Simulation summary

zinc-blende gallium(III) arsenide, Si replacing Ga next to Cu replacing Ga (Si_Ga–Cu_Ga), charge state -1 by r2SCAN (remark: such values missed their lab check; one k-point can split like atoms by about 0.3 eV) -> initial-state As 3d core-level shift ΔE_B with respect to the perfect crystal for the atom at 1.3 Å from the defect centre -0.32 eV, initial-state ΔE_B(As 3d) w.r.t. perfect crystal (avg. of 2 atoms at r = 3.1 Å from defect center, lower-valued of 2 site types at this r) -0.71 eV, average initial-state As 3d core-level shift (CLS, binding-energy scale) from pristine bulk for 2 atoms in the shell 3.1 Å from the defect center, higher in value of the shell's 2 environments 0.14 eV, initial-state As 3d core-level shift ΔE_B with respect to the perfect crystal for the atom at 4.1 Å from the defect centre -0.70 eV, initial-state As 3d core-level shift ΔE_B with respect to the perfect crystal for the atom at 4.2 Å from the defect centre 0.18 eV